Relaxed structures from a DFT study of the reaction BH2* → BH* + H* (decomposition of an adsorbed fragment; the group's H moves to a surface Ge atom that is three or more bonds from its site, and its B atom bonds to a surface Ge atom that is two bonds from its site) at the two atoms of one dimer (Ge-BH2 and Ge-H) on otherwise clean Ge(001)-2×1, strained by −1.5% in its plane

They can include metastable forms and reference structures, such as a clean host or a free molecule. Learned potentials proposed many of the starting structures, and made any amorphous part.

A slab (BGe112H37), relaxed in r2SCAN+rVV10 with the first 64 atoms held:
150
Lattice="15.761 0 0 0 15.761 0 0 0 25" pbc="T T F"
H 1.97 0.81 6
H 5.91 0.81 6
H 9.851 0.81 6
H 13.791 0.81 6
H 1.97 3.13 6
H 5.91 3.13 6
H 9.851 3.13 6
H 13.791 3.13 6
H 1.97 4.751 6
H 5.91 4.751 6
H 9.851 4.751 6
H 13.791 4.751 6
H 1.97 7.07 6
H 5.91 7.07 6
H 9.851 7.07 6
H 13.791 7.07 6
H 1.97 8.691 6
H 5.91 8.691 6
H 9.851 8.691 6
H 13.791 8.691 6
H 1.97 11.01 6
H 5.91 11.01 6
H 9.851 11.01 6
H 13.791 11.01 6
H 1.97 12.631 6
H 5.91 12.631 6
H 9.851 12.631 6
H 13.791 12.631 6
H 1.97 14.951 6
H 5.91 14.951 6
H 9.851 14.951 6
H 13.791 14.951 6
Ge 1.97 1.97 7.013
Ge 5.91 1.97 7.013
Ge 9.851 1.97 7.013
Ge 13.791 1.97 7.013
Ge 1.97 5.91 7.013
Ge 5.91 5.91 7.013
Ge 9.851 5.91 7.013
Ge 13.791 5.91 7.013
Ge 1.97 9.851 7.013
Ge 5.91 9.851 7.013
Ge 9.851 9.851 7.013
Ge 13.791 9.851 7.013
Ge 1.97 13.791 7.013
Ge 5.91 13.791 7.013
Ge 9.851 13.791 7.013
Ge 13.791 13.791 7.013
Ge 0 1.97 8.442
Ge 3.94 1.97 8.442
Ge 7.88 1.97 8.442
Ge 11.821 1.97 8.442
Ge 0 5.91 8.442
Ge 3.94 5.91 8.442
Ge 7.88 5.91 8.442
Ge 11.821 5.91 8.442
Ge 0 9.851 8.442
Ge 3.94 9.851 8.442
Ge 7.88 9.851 8.442
Ge 11.821 9.851 8.442
Ge 0 13.791 8.442
Ge 3.94 13.791 8.442
Ge 7.88 13.791 8.442
Ge 11.821 13.791 8.442
Ge 3.948 7.872 9.848
Ge 15.702 0.001 9.871
Ge 4 3.943 9.878
Ge 7.862 3.941 9.871
Ge 11.852 3.946 9.886
Ge 15.733 3.939 9.868
Ge 7.835 7.879 9.863
Ge 11.849 7.868 9.856
Ge 15.72 7.877 9.861
Ge 3.981 11.832 9.853
Ge 7.862 11.822 9.859
Ge 11.879 11.83 9.853
Ge 15.752 11.826 9.858
Ge 3.966 15.757 9.881
Ge 7.828 15.759 9.878
Ge 11.821 15.755 9.881
Ge 1.944 0.003 11.218
Ge 1.984 3.945 11.205
Ge 9.846 7.845 11.195
Ge 1.955 7.881 11.209
Ge 1.991 11.822 11.209
Ge 9.881 11.836 11.186
Ge 9.847 3.956 11.253
Ge 5.875 7.863 11.343
Ge 5.915 11.843 11.346
Ge 9.815 15.73 11.252
Ge 13.761 0.009 11.386
Ge 13.803 3.942 11.389
Ge 5.948 3.952 11.403
Ge 13.785 7.863 11.364
Ge 13.821 11.834 11.357
Ge 5.901 15.747 11.412
Ge 9.99 9.843 12.512
Ge 1.974 1.979 12.619
Ge 9.843 1.962 12.632
Ge 2.003 5.905 12.598
Ge 2.043 9.857 12.595
Ge 1.971 13.789 12.622
Ge 9.835 5.926 12.678
Ge 5.85 9.852 12.75
Ge 9.787 13.751 12.661
Ge 13.843 9.854 12.797
Ge 13.8 13.792 12.848
Ge 5.918 1.973 12.869
Ge 13.784 1.975 12.874
Ge 5.891 5.937 12.88
Ge 13.752 5.91 12.867
Ge 5.936 13.765 12.896
Ge 8.007 9.864 13.836
Ge 0.126 9.832 14.145
Ge 11.798 9.849 14.121
Ge 0.083 1.837 14.225
Ge 7.964 1.853 14.239
Ge 3.867 2.105 14.221
Ge 11.731 2.125 14.241
Ge 3.829 5.818 14.209
Ge 11.698 5.826 14.245
Ge 0.087 5.944 14.159
Ge 3.871 9.948 14.211
Ge 3.868 13.655 14.219
Ge 11.732 13.761 14.18
Ge 0.078 13.941 14.231
Ge 7.919 6.092 14.305
Ge 7.968 13.777 14.326
Ge 1.057 11.877 15.046
Ge 2.966 15.759 15.022
Ge 10.78 0.046 15.062
Ge 1.047 3.903 15.052
Ge 8.876 3.969 15.094
Ge 0.827 7.888 15.439
Ge 3.315 7.885 15.399
Ge 11.173 7.903 15.413
Ge 11.092 11.767 15.427
Ge 8.699 8.094 15.601
Ge 8.615 11.67 15.558
Ge 0.586 0.01 15.865
Ge 3.428 3.96 15.855
Ge 11.263 3.97 15.875
Ge 3.436 11.803 15.855
Ge 8.413 15.735 15.882
B 7.74 9.862 15.998
H 6.562 9.84 16.202
H 0.216 7.904 16.849
H 11.74 7.972 16.842
H 11.71 11.753 16.836
H 3.8 7.885 16.86

A slab (BGe112H35), relaxed in r2SCAN+rVV10 with the first 64 atoms held:
148
Lattice="15.761 0 0 0 15.761 0 0 0 25" pbc="T T F"
H 1.97 0.81 6
H 5.91 0.81 6
H 9.851 0.81 6
H 13.791 0.81 6
H 1.97 3.13 6
H 5.91 3.13 6
H 9.851 3.13 6
H 13.791 3.13 6
H 1.97 4.751 6
H 5.91 4.751 6
H 9.851 4.751 6
H 13.791 4.751 6
H 1.97 7.07 6
H 5.91 7.07 6
H 9.851 7.07 6
H 13.791 7.07 6
H 1.97 8.691 6
H 5.91 8.691 6
H 9.851 8.691 6
H 13.791 8.691 6
H 1.97 11.01 6
H 5.91 11.01 6
H 9.851 11.01 6
H 13.791 11.01 6
H 1.97 12.631 6
H 5.91 12.631 6
H 9.851 12.631 6
H 13.791 12.631 6
H 1.97 14.951 6
H 5.91 14.951 6
H 9.851 14.951 6
H 13.791 14.951 6
Ge 1.97 1.97 7.013
Ge 5.91 1.97 7.013
Ge 9.851 1.97 7.013
Ge 13.791 1.97 7.013
Ge 1.97 5.91 7.013
Ge 5.91 5.91 7.013
Ge 9.851 5.91 7.013
Ge 13.791 5.91 7.013
Ge 1.97 9.851 7.013
Ge 5.91 9.851 7.013
Ge 9.851 9.851 7.013
Ge 13.791 9.851 7.013
Ge 1.97 13.791 7.013
Ge 5.91 13.791 7.013
Ge 9.851 13.791 7.013
Ge 13.791 13.791 7.013
Ge 0 1.97 8.442
Ge 3.94 1.97 8.442
Ge 7.88 1.97 8.442
Ge 11.821 1.97 8.442
Ge 0 5.91 8.442
Ge 3.94 5.91 8.442
Ge 7.88 5.91 8.442
Ge 11.821 5.91 8.442
Ge 0 9.851 8.442
Ge 3.94 9.851 8.442
Ge 7.88 9.851 8.442
Ge 11.821 9.851 8.442
Ge 0 13.791 8.442
Ge 3.94 13.791 8.442
Ge 7.88 13.791 8.442
Ge 11.821 13.791 8.442
Ge 15.705 0.001 9.869
Ge 3.998 3.944 9.88
Ge 7.86 3.941 9.87
Ge 11.853 3.946 9.884
Ge 15.737 3.94 9.868
Ge 3.943 7.871 9.851
Ge 7.831 7.88 9.865
Ge 11.847 7.869 9.855
Ge 15.72 7.877 9.862
Ge 3.981 11.831 9.854
Ge 7.863 11.823 9.86
Ge 11.879 11.83 9.854
Ge 15.754 11.825 9.859
Ge 3.969 15.757 9.88
Ge 7.828 15.759 9.879
Ge 11.82 15.755 9.88
Ge 1.947 0.003 11.213
Ge 1.984 3.948 11.214
Ge 9.846 3.957 11.247
Ge 9.846 7.845 11.195
Ge 1.951 7.879 11.217
Ge 1.99 11.816 11.216
Ge 9.882 11.839 11.19
Ge 5.87 7.858 11.344
Ge 5.917 11.845 11.346
Ge 9.815 15.731 11.254
Ge 13.762 0.01 11.379
Ge 13.805 3.941 11.384
Ge 5.948 3.95 11.403
Ge 13.783 7.864 11.361
Ge 13.822 11.836 11.355
Ge 5.901 15.75 11.413
Ge 9.987 9.847 12.518
Ge 1.973 1.975 12.618
Ge 9.844 1.966 12.628
Ge 2.007 5.913 12.617
Ge 2.05 9.848 12.613
Ge 1.97 13.79 12.618
Ge 9.836 5.924 12.674
Ge 5.847 9.851 12.743
Ge 9.776 13.748 12.672
Ge 13.846 9.854 12.793
Ge 13.81 13.795 12.842
Ge 5.918 1.975 12.873
Ge 13.785 1.973 12.866
Ge 5.892 5.931 12.884
Ge 13.751 5.911 12.859
Ge 5.933 13.768 12.897
Ge 7.998 9.847 13.834
Ge 11.811 9.856 14.128
Ge 0.079 1.828 14.219
Ge 7.968 1.856 14.238
Ge 3.863 2.11 14.223
Ge 11.736 2.127 14.231
Ge 3.837 5.81 14.223
Ge 11.701 5.826 14.234
Ge 0.068 5.961 14.172
Ge 0.114 9.811 14.16
Ge 3.884 9.951 14.221
Ge 3.864 13.653 14.216
Ge 11.747 13.765 14.179
Ge 0.082 13.941 14.228
Ge 7.924 6.091 14.303
Ge 7.958 13.786 14.339
Ge 2.968 -0.001 15.019
Ge 10.786 0.049 15.049
Ge 1.02 3.906 15.032
Ge 1.045 11.868 15.033
Ge 8.896 3.971 15.087
Ge 3.34 7.885 15.404
Ge 11.179 7.9 15.406
Ge 11.091 11.776 15.435
Ge 0.825 7.885 15.488
Ge 8.704 8.088 15.603
Ge 8.604 11.664 15.552
Ge 0.591 0.008 15.864
Ge 3.39 3.955 15.861
Ge 11.282 3.971 15.868
Ge 3.422 11.808 15.855
Ge 8.424 15.745 15.887
B 7.736 9.857 15.993
H 6.56 9.826 16.21
H 11.748 7.957 16.834
H 3.845 7.886 16.858

A slab (BGe112H35), relaxed in r2SCAN+rVV10 with the first 64 atoms held:
148
Lattice="15.761 0 0 0 15.761 0 0 0 25" pbc="T T F"
H 1.97 0.81 6
H 5.91 0.81 6
H 9.851 0.81 6
H 13.791 0.81 6
H 1.97 3.13 6
H 5.91 3.13 6
H 9.851 3.13 6
H 13.791 3.13 6
H 1.97 4.751 6
H 5.91 4.751 6
H 9.851 4.751 6
H 13.791 4.751 6
H 1.97 7.07 6
H 5.91 7.07 6
H 9.851 7.07 6
H 13.791 7.07 6
H 1.97 8.691 6
H 5.91 8.691 6
H 9.851 8.691 6
H 13.791 8.691 6
H 1.97 11.01 6
H 5.91 11.01 6
H 9.851 11.01 6
H 13.791 11.01 6
H 1.97 12.631 6
H 5.91 12.631 6
H 9.851 12.631 6
H 13.791 12.631 6
H 1.97 14.951 6
H 5.91 14.951 6
H 9.851 14.951 6
H 13.791 14.951 6
Ge 1.97 1.97 7.013
Ge 5.91 1.97 7.013
Ge 9.851 1.97 7.013
Ge 13.791 1.97 7.013
Ge 1.97 5.91 7.013
Ge 5.91 5.91 7.013
Ge 9.851 5.91 7.013
Ge 13.791 5.91 7.013
Ge 1.97 9.851 7.013
Ge 5.91 9.851 7.013
Ge 9.851 9.851 7.013
Ge 13.791 9.851 7.013
Ge 1.97 13.791 7.013
Ge 5.91 13.791 7.013
Ge 9.851 13.791 7.013
Ge 13.791 13.791 7.013
Ge 0 1.97 8.442
Ge 3.94 1.97 8.442
Ge 7.881 1.97 8.442
Ge 11.821 1.97 8.442
Ge 0 5.91 8.442
Ge 3.94 5.91 8.442
Ge 7.881 5.91 8.442
Ge 11.821 5.91 8.442
Ge 0 9.851 8.442
Ge 3.94 9.851 8.442
Ge 7.881 9.851 8.442
Ge 11.821 9.851 8.442
Ge 0 13.791 8.442
Ge 3.94 13.791 8.442
Ge 7.881 13.791 8.442
Ge 11.821 13.791 8.442
Ge 7.827 -0.001 9.878
Ge 15.7 0.001 9.868
Ge 4.004 3.944 9.878
Ge 7.867 3.941 9.87
Ge 11.858 3.947 9.887
Ge 15.734 3.941 9.871
Ge 3.939 7.872 9.85
Ge 7.835 7.879 9.861
Ge 11.848 7.869 9.855
Ge 15.707 7.877 9.864
Ge 3.985 11.831 9.852
Ge 7.866 11.823 9.858
Ge 11.884 11.829 9.854
Ge 15.752 11.823 9.861
Ge 3.968 15.757 9.879
Ge 11.819 15.755 9.877
Ge 1.944 0.002 11.208
Ge 1.991 3.94 11.207
Ge 9.845 7.844 11.193
Ge 1.944 7.878 11.211
Ge 1.997 11.823 11.21
Ge 9.884 11.836 11.184
Ge 9.85 3.957 11.252
Ge 5.871 7.863 11.335
Ge 5.919 11.852 11.344
Ge 9.814 15.73 11.251
Ge 13.756 0.009 11.38
Ge 5.952 3.946 11.401
Ge 13.806 3.949 11.395
Ge 13.773 7.865 11.374
Ge 13.823 11.828 11.364
Ge 5.9 15.749 11.412
Ge 9.99 9.842 12.51
Ge 1.967 1.972 12.615
Ge 9.841 1.962 12.63
Ge 1.96 5.907 12.618
Ge 2.004 9.851 12.615
Ge 1.963 13.793 12.616
Ge 9.834 5.926 12.678
Ge 5.862 9.852 12.736
Ge 9.785 13.749 12.659
Ge 13.856 9.852 12.814
Ge 13.797 13.794 12.841
Ge 5.915 1.973 12.874
Ge 13.781 1.973 12.865
Ge 5.905 5.939 12.87
Ge 13.764 5.913 12.881
Ge 5.932 13.769 12.9
Ge 8.011 9.868 13.838
Ge 11.798 9.848 14.118
Ge 0.075 1.845 14.216
Ge 7.965 1.852 14.238
Ge 3.857 2.108 14.218
Ge 11.732 2.126 14.235
Ge 3.854 5.781 14.214
Ge 11.699 5.829 14.238
Ge 0.068 6.053 14.22
Ge 0.111 9.723 14.206
Ge 3.9 9.991 14.219
Ge 3.857 13.659 14.213
Ge 11.732 13.76 14.175
Ge 0.072 13.931 14.221
Ge 7.923 6.091 14.31
Ge 7.968 13.78 14.326
Ge 2.953 0.003 15.018
Ge 0.977 3.95 15.022
Ge 2.974 7.892 15.015
Ge 0.993 11.83 15.017
Ge 10.786 0.047 15.057
Ge 8.88 3.967 15.093
Ge 11.173 7.903 15.411
Ge 11.092 11.766 15.425
Ge 8.7 8.095 15.603
Ge 8.614 11.674 15.56
Ge 0.574 0.009 15.858
Ge 3.361 3.945 15.86
Ge 11.269 3.972 15.868
Ge 0.593 7.892 15.857
Ge 3.375 11.827 15.859
Ge 8.425 15.737 15.881
B 7.74 9.864 15.997
H 6.562 9.841 16.201
H 11.739 7.972 16.841
H 11.712 11.757 16.832

A slab (BGe112H35), relaxed in r2SCAN+rVV10 with the first 64 atoms held:
148
Lattice="15.761 0 0 0 15.761 0 0 0 25" pbc="T T F"
H 1.97 0.81 6
H 5.91 0.81 6
H 9.851 0.81 6
H 13.791 0.81 6
H 1.97 3.13 6
H 5.91 3.13 6
H 9.851 3.13 6
H 13.791 3.13 6
H 1.97 4.751 6
H 5.91 4.751 6
H 9.851 4.751 6
H 13.791 4.751 6
H 1.97 7.07 6
H 5.91 7.07 6
H 9.851 7.07 6
H 13.791 7.07 6
H 1.97 8.691 6
H 5.91 8.691 6
H 9.851 8.691 6
H 13.791 8.691 6
H 1.97 11.01 6
H 5.91 11.01 6
H 9.851 11.01 6
H 13.791 11.01 6
H 1.97 12.631 6
H 5.91 12.631 6
H 9.851 12.631 6
H 13.791 12.631 6
H 1.97 14.951 6
H 5.91 14.951 6
H 9.851 14.951 6
H 13.791 14.951 6
Ge 1.97 1.97 7.013
Ge 5.91 1.97 7.013
Ge 9.851 1.97 7.013
Ge 13.791 1.97 7.013
Ge 1.97 5.91 7.013
Ge 5.91 5.91 7.013
Ge 9.851 5.91 7.013
Ge 13.791 5.91 7.013
Ge 1.97 9.851 7.013
Ge 5.91 9.851 7.013
Ge 9.851 9.851 7.013
Ge 13.791 9.851 7.013
Ge 1.97 13.791 7.013
Ge 5.91 13.791 7.013
Ge 9.851 13.791 7.013
Ge 13.791 13.791 7.013
Ge 0 1.97 8.442
Ge 3.94 1.97 8.442
Ge 7.881 1.97 8.442
Ge 11.821 1.97 8.442
Ge 0 5.91 8.442
Ge 3.94 5.91 8.442
Ge 7.881 5.91 8.442
Ge 11.821 5.91 8.442
Ge 0 9.851 8.442
Ge 3.94 9.851 8.442
Ge 7.881 9.851 8.442
Ge 11.821 9.851 8.442
Ge 0 13.791 8.442
Ge 3.94 13.791 8.442
Ge 7.881 13.791 8.442
Ge 11.821 13.791 8.442
Ge 3.951 0 9.867
Ge 7.82 0.001 9.871
Ge 15.697 0.002 9.866
Ge 3.985 3.939 9.867
Ge 7.859 3.939 9.865
Ge 11.858 3.943 9.877
Ge 15.731 3.94 9.867
Ge 3.961 7.883 9.867
Ge 7.837 7.883 9.869
Ge 11.859 7.869 9.851
Ge 15.71 7.882 9.87
Ge 4.005 11.819 9.869
Ge 7.868 11.82 9.865
Ge 11.889 11.83 9.854
Ge 15.754 11.819 9.869
Ge 11.818 15.758 9.87
Ge 1.937 -0.001 11.208
Ge 1.981 3.941 11.209
Ge 9.85 3.954 11.23
Ge 1.953 7.883 11.213
Ge 9.857 7.853 11.184
Ge 2.005 11.819 11.215
Ge 9.89 11.833 11.183
Ge 9.812 15.735 11.231
Ge 5.878 0.002 11.384
Ge 13.753 0.01 11.372
Ge 5.928 3.932 11.373
Ge 13.802 3.947 11.387
Ge 5.895 7.898 11.382
Ge 13.771 7.874 11.385
Ge 5.943 11.812 11.387
Ge 13.818 11.819 11.377
Ge 10.031 9.84 12.504
Ge 1.956 1.97 12.614
Ge 9.837 1.964 12.617
Ge 1.947 5.91 12.616
Ge 9.848 5.92 12.643
Ge 2.01 9.85 12.628
Ge 1.954 13.792 12.617
Ge 9.791 13.763 12.635
Ge 5.857 5.913 12.825
Ge 5.889 13.788 12.85
Ge 13.794 13.798 12.833
Ge 5.897 1.973 12.861
Ge 13.774 1.972 12.858
Ge 13.755 5.91 12.869
Ge 5.945 9.85 12.89
Ge 13.82 9.853 12.854
Ge 8.163 9.863 13.976
Ge 0.062 1.837 14.213
Ge 7.95 1.846 14.217
Ge 3.846 2.115 14.217
Ge 11.727 2.13 14.228
Ge 3.834 5.782 14.214
Ge 11.698 5.819 14.224
Ge 7.887 6.012 14.192
Ge 0.051 6.053 14.213
Ge 0.105 9.719 14.215
Ge 11.763 9.855 14.194
Ge 3.848 13.667 14.211
Ge 11.731 13.781 14.167
Ge 0.064 13.927 14.22
Ge 7.921 13.857 14.225
Ge 3.894 9.997 14.258
Ge 2.944 0.009 15.016
Ge 10.768 0.057 15.038
Ge 0.954 3.947 15.012
Ge 2.958 7.892 15.03
Ge 0.983 11.828 15.026
Ge 8.877 3.945 15.054
Ge 11.117 7.85 15.432
Ge 11.025 11.835 15.445
Ge 8.501 11.856 15.6
Ge 8.598 7.881 15.672
Ge 0.565 0.005 15.859
Ge 3.331 3.948 15.86
Ge 11.259 3.973 15.864
Ge 0.575 7.881 15.861
Ge 3.362 11.848 15.875
Ge 8.394 15.735 15.854
B 8.494 9.879 16.133
H 9.587 9.855 16.628
H 11.693 7.901 16.861
H 11.646 11.825 16.855
